When cubic double perovskite Ba$_{2}$CaOsO$_{6}$ is calculated with PBE, the formation energy from the elements is -2.29 eV/atom.
When CdFeBO4 (Pnma) is calculated with PBE+U, the formation energy from the elements is -2.03 eV/atom.
We ran SCAN on SrAl$_{2}$ZrO$_{6}$ (#155) (remark: doubtful: it includes the strain energy of another functional's geometry) and found that its formation energy from the elements is -3.39 eV/atom.
When FeCo$_{6}$Pt$_{7}$ (#123) is calculated with PBE, the formation energy from the elements is -0.10 eV/atom.
When Pb$_{4}$SSe$_{3}$ (#47) is calculated with PBEsol (remark: doubtful: it includes the strain energy of another functional's geometry), the formation energy from the elements is -0.53 eV/atom.
We ran r2SCAN on MgCr4Te8 (R-3m) (remark: doubtful: it includes the strain energy of another functional's geometry) and found that its formation energy from the elements is -0.47 eV/atom.
When MgCdInGa3O8 (R3m) is calculated with MACE-MPA-0 (machine-learned potential), the formation energy from the elements is -1.96 eV/atom.
When CaLaSn$_{2}$O$_{6}$ (#155) is calculated with SevenNet-l3i5 (machine-learned potential), the formation energy from the elements is -2.25 eV/atom.
We ran PBEsol on BiAlS$_{3}$ (#11) and found that its formation energy from the elements is -0.73 eV/atom.
When AlB$_{3}$N$_{2}$P$_{2}$ (#25) is calculated with PBEsol (remark: doubtful: it includes the strain energy of another functional's geometry), the formation energy from the elements is -0.30 eV/atom.
We ran PBEsol on Zr2MoCN2 (P3m1) and found that its formation energy from the elements is -1.21 eV/atom.
We ran r2SCAN on TaWC2 (Pmm2) and found that its formation energy from the elements is -0.23 eV/atom.
We ran MACE-MPA-0 (machine-learned potential) on Cd$_{4}$Sn$_{3}$Pb (#121) and found that its formation energy from the elements is 0.10 eV/atom.
We ran PW91 on ZrWGe (#156) (remark: doubtful: it includes the strain energy of another functional's geometry) and found that its formation energy from the elements is 0.11 eV/atom.
We ran rVV10 on WMoS$_{2}$Te$_{2}$ (#156) and found that its formation energy from the elements is -0.45 eV/atom.
When CaGa$_{2}$Si$_{2}$ (#99) is calculated with PBEsol, the formation energy from the elements is -0.08 eV/atom.
We ran PET-OMat-S (machine-learned potential) on a 2D sheet of ReSTe and found that its formation energy from the elements is -0.05 eV/atom.
We ran PBEsol on Hf$_{3}$ZrS$_{8}$ (#25) and found that its formation energy from the elements is -1.38 eV/atom.
We ran rev-vdW-DF2 on AlBN$_{2}$ (#187) and found that its formation energy from the elements is -0.50 eV/atom.
When AlPd$_{6}$Au (#123) is calculated with rVV10 (remark: doubtful: it includes the strain energy of another functional's geometry), the formation energy from the elements is -0.28 eV/atom.
When LaSc$_{3}$O$_{6}$ (#156) is calculated with PBE (remark: doubtful: it includes the strain energy of another functional's geometry), the formation energy from the elements is -3.29 eV/atom.
When MgScGaSnN4 (Pm) is calculated with LDA, the formation energy from the elements is -0.95 eV/atom.
We ran r2SCAN on PtHgSeTe (#123) and found that its formation energy from the elements is -0.04 eV/atom.
We ran PET-OMat-S (machine-learned potential) on Ga$_{4}$AlP$_{2}$As$_{3}$ (#160) and found that its formation energy from the elements is -0.39 eV/atom.
When Ga$_{2}$AlP$_{3}$ (#8) is calculated with PBEsol, the formation energy from the elements is -0.46 eV/atom.
We ran PBE+U on CsCuVF$_{6}$ (#15) and found that its formation energy from the elements is -2.78 eV/atom.
We ran PET-OMat-S (machine-learned potential) on WMn$_{2}$Sn (#225) and found that its formation energy from the elements is 0.13 eV/atom.
When ZrHfSiN (#160) is calculated with PBEsol, the formation energy from the elements is -1.20 eV/atom.
We ran SevenNet-l3i5 (machine-learned potential) on SnO (#64) (remark: doubtful: it includes the strain energy of another functional's geometry) and found that its formation energy from the elements is -1.16 eV/atom. Experimentally, SnO (P4/nmm) has a formation enthalpy of -68.4 kcal/mol (single crystal, 298 K).
We ran PBE on BiScO$_{3}$ (#140) and found that its formation energy from the elements is -2.21 eV/atom.
We ran r2SCAN+rVV10 on Fe$_{2}$SSe (#187) and found that its formation energy from the elements is -0.04 eV/atom.
We ran PBE on HfMo$_{4}$N$_{5}$ (#12) (remark: doubtful: it includes the strain energy of another functional's geometry) and found that its formation energy from the elements is -0.51 eV/atom.